DFT results

tetragonal Nb2NiSi2 in P4/mbm, tetragonal
functional: DFT-PBEsol
remark: without LO-TO splitting
top zone-centre optical mode: 514 cm⁻¹

orthorhombic VNb2CN2 in Amm2, orthorhombic, using the TaNb2CN2 cell parameters
functional: DFT-HSE06
computed bandgap: 0.00 eV

tetragonal Rb2MgGeTe4 in I-42m, tetragonal, (100) biaxial strain, ε = -1.6%
functional: DFT-HSE06
computed smallest direct gap: 1.738 eV

orthorhombic Mo2Ru2CoIrSi6 in Fmm2, orthorhombic, under +3.6% shear between [010] and [001]
functional: DFT-PBEsol
lowest q = 0 optical phonon frequency ν_opt (minus sign if imaginary): 117.6 cm⁻¹

trigonal BaHfP2O8 in P-3m1, trigonal, (0001) biaxial strain, ε = +0.75%
functional: revPBE0
computed bandgap: 6.92 eV

AgHf2Ti in P4/mmm
functional: MACE-MPA-0 (machine-learned potential)
elastic tensor component C44: 60.91 GPa
VRH Poisson's ratio: 0.339
speed of sound (longitudinal, polycrystalline): 3.979 km/s
polycrystalline transverse sound velocity: 1.963 km/s
Θ_D (elastic): 242.5 K

monoclinic KRb3Li2Bi2 in Pm, monoclinic
functional: DFT-HSE06
mean interatomic distance between rubidium and its 15 nearest neighbouring atoms: 4.150 Å
mean interatomic distance between potassium and its 15 nearest neighbouring atoms: 4.149 Å

SrCaAuSb in F-43m
functional: evGW0@r²SCAN
computed bandgap: 0.82 eV

KAgAcScSe4 in P2/m
functional: DFT-HSE06
directional harmonic mean hole mass ⟨1/m_h*⟩⁻¹: 0.427 m_0

monoclinic AuTlBr4 in C2/m, monoclinic, (010) biaxial strain, ε = -0.75%
functional: rVV10
remark: without LO-TO splitting
top zone-centre optical mode: 223 cm⁻¹

monoclinic Ag4Ge2S4TeSe in Cm, monoclinic
functional: DFT-HSE06
maximum zone-centre vibrational frequency of the computational cell: 415.5 cm⁻¹
formation energy referenced to the Cmc21 phases of Ag2GeS2Se and Ag2GeS2Te: 3.037 meV atom⁻¹

Cd3Be3S2Se4 in P3m1
functional: PET-OMat-S (machine-learned potential)
E_form: -0.61 eV per atom

SrYScTe4 in P2/m, +1.6% biaxial strain in the (001) plane
functional: HLE17
computed bandgap: 1.22 eV

tetragonal YScIn2N4 in P4mm, tetragonal, (001) biaxial strain, ε = +2%
functional: SevenNet-l3i5+D3(BJ) (machine-learned potential)
remark: without LO-TO splitting
top zone-centre optical mode: 620 cm⁻¹

tetragonal ordered Li0.5K1.5S in P-4m2, tetragonal
functional: GAM
electron effective mass: 0.37 m_0

tetragonal ordered Mg0.2Hg0.8Se in I-4m2, tetragonal
functional: HISS
computed smallest direct gap: 0.748 eV
directional harmonic mean hole mass ⟨1/m_h*⟩⁻¹: 0.173 m_0

trigonal SrZnAsH in P3m1, trigonal
functional: MGGAC
electron effective mass: 0.52 m_0

rhombohedral NiYScSiO6 in R3, rhombohedral
functional: PBEsol+SOC
magnetic moment: 0.20 μB per atom

tetragonal FeMn4 in I4/m, tetragonal, at p = 4 GPa
functional: DFT-PBEsol
a-axis length: 5.513 Å
lattice parameter c: 3.411 Å
density ρ: 8.827 g/cm^3
average nearest-neighbor distance: 2.414 Å
shortest Mn nearest-neighbour distance: 2.407 Å
d_max from Mn to its first coordination shell: 2.489 Å

tetragonal Ta3VMo2 in P4/mmm, tetragonal
functional: SCAN
volume: 16.1 Å^3/atom

tetragonal Cs2BaPtO4 in I-4m2, tetragonal
functional: DFT-PBEsol
lowest q = 0 optical phonon frequency ν_opt (minus sign if imaginary): -65.63 cm⁻¹

monoclinic Sr2LaSbO6 in C2/m, monoclinic
functional: DFT-PBEsol
incompressibility: 129 GPa

MoSi2-type Au2Al, (001) biaxial strain, ε = +0.5%
functional: PBEsol+SOC
remark: without LO-TO splitting
top zone-centre optical mode: 197 cm⁻¹

orthorhombic TiGa2 in Cmmm, orthorhombic
functional: DFT-r2SCAN
remark: doubtful: the cells may differ in a second way, such as a distortion that only some of them made, so their differences needn't come from the stated change
volume: 15.6 Å^3/atom